Computed values

1. K + Cd system (two neutral atoms in free space), pair energy minus the sum of the isolated-atom energies, lowest state found: scalar-relativistic ωB97M-V (remark: not checked against measurements) interaction energy (0.6 Å apart) 954.3 eV, interaction energy (0.7 Å apart) 559.0 eV, interaction energy (0.8 Å apart) 335.0 eV, interaction energy (0.9 Å apart) 210.4 eV, interaction energy (1 Å apart) 138.0 eV, interaction energy (1.1 Å apart) 93.24 eV
2. Ti + Sr system (two neutral atoms in free space), pair energy minus the sum of the isolated-atom energies, lowest state found: scalar-relativistic Hartree-Fock (remark: not checked against measurements) interaction energy (2 Å apart) 5.488 eV, interaction energy (2.2 Å apart) 3.649 eV, interaction energy (2.4 Å apart) 2.439 eV, interaction energy (2.6 Å apart) 1.679 eV
3. C + Nb system (two neutral atoms in free space), pair energy minus the sum of the isolated-atom energies, lowest state found: scalar-relativistic ωB97M-V (remark: not checked against measurements) interaction energy (0.4 Å apart) 991.7 eV, interaction energy (0.45 Å apart) 717.1 eV, interaction energy (0.5 Å apart) 532.0 eV, interaction energy (0.6 Å apart) 307.8 eV, interaction energy (0.7 Å apart) 180.7 eV, interaction energy (0.8 Å apart) 104.8 eV
4. Be + Pb system (two neutral atoms in free space), pair energy minus the sum of the isolated-atom energies, lowest state found: scalar-relativistic MP2 (remark: not checked against measurements; lacks spin-orbit coupling, which matters here) interaction energy (0.8 Å apart) 126.5 eV, interaction energy (0.9 Å apart) 80.45 eV, interaction energy (1 Å apart) 52.57 eV, interaction energy (1.1 Å apart) 35.04 eV, interaction energy (1.2 Å apart) 23.71 eV, interaction energy (1.3 Å apart) 16.17 eV
5. an isolated pair of neutral Zr and Pt atoms, lowest electronic state found, relative to the separate atoms: scalar-relativistic ωB97M-V (remark: not checked against measurements) interaction energy (0.8 Å apart) 660.5 eV, interaction energy (0.9 Å apart) 394.5 eV, interaction energy (1 Å apart) 238.2 eV
6. an isolated pair of neutral Ru and Hg atoms, lowest electronic state found, relative to the separate atoms: scalar-relativistic PBE0 (remark: not checked against measurements) interaction energy (0.4 Å apart) 7942.5 eV, interaction energy (0.45 Å apart) 5528.1 eV, interaction energy (0.5 Å apart) 3952.6 eV, interaction energy (0.6 Å apart) 2173.8 eV, interaction energy (0.7 Å apart) 1258.0 eV, interaction energy (0.8 Å apart) 739.6 eV
7. P + V system (two neutral atoms in free space), pair energy minus the sum of the isolated-atom energies, lowest state found: scalar-relativistic PBE0 (remark: not checked against measurements) interaction energy (0.45 Å apart) 1001.0 eV, interaction energy (0.5 Å apart) 746.9 eV, interaction energy (0.6 Å apart) 444.9 eV, interaction energy (0.7 Å apart) 283.4 eV, interaction energy (0.8 Å apart) 178.1 eV, interaction energy (0.9 Å apart) 108.0 eV
8. Fe + Ta system (two neutral atoms in free space), pair energy minus the sum of the isolated-atom energies, lowest state found: scalar-relativistic ωB97M-V (remark: not checked against measurements; lacks spin-orbit coupling, which matters here) interaction energy (1.6 Å apart) 2.355 eV, interaction energy (1.8 Å apart) -0.023 eV
9. an isolated pair of neutral B and W atoms, lowest electronic state found, relative to the separate atoms: scalar-relativistic CCSD(T) (remark: not checked against measurements; lacks spin-orbit coupling, which matters here) interaction energy (1.3 Å apart) 6.876 eV, interaction energy (1.4 Å apart) 2.750 eV, interaction energy (1.5 Å apart) 0.246 eV, interaction energy (1.6 Å apart) -1.268 eV, interaction energy (1.8 Å apart) -2.466 eV
10. Pt + Hg system (two neutral atoms in free space), pair energy minus the sum of the isolated-atom energies, lowest state found: scalar-relativistic ωB97M-V (remark: not checked against measurements; lacks spin-orbit coupling, which matters here) interaction energy (1.2 Å apart) 150.9 eV, interaction energy (1.3 Å apart) 98.31 eV, interaction energy (1.4 Å apart) 63.87 eV, interaction energy (1.5 Å apart) 41.30 eV, interaction energy (1.6 Å apart) 26.41 eV, interaction energy (1.8 Å apart) 10.01 eV
11. an isolated pair of neutral B and Xe atoms, lowest electronic state found, relative to the separate atoms: scalar-relativistic r2SCAN (remark: not checked against measurements) interaction energy (0.45 Å apart) 812.5 eV, interaction energy (0.5 Å apart) 615.2 eV, interaction energy (0.6 Å apart) 362.0 eV, interaction energy (0.7 Å apart) 223.3 eV, interaction energy (0.8 Å apart) 145.1 eV, interaction energy (0.9 Å apart) 98.00 eV
12. Al + Ti system (two neutral atoms in free space), pair energy minus the sum of the isolated-atom energies, lowest state found: scalar-relativistic LDA (remark: not checked against measurements) interaction energy (0.15 Å apart) 10015.5 eV, interaction energy (0.2 Å apart) 5724.2 eV, interaction energy (0.25 Å apart) 3605.0 eV, interaction energy (0.3 Å apart) 2460.4 eV, interaction energy (0.35 Å apart) 1720.7 eV, interaction energy (0.4 Å apart) 1202.5 eV